According to PBEsol, the Ni2AuSn2Sb2 (0001) surface [R-3m] (film 8.8 angstroms in thickness) has a surface formation energy of 0.66 J m⁻².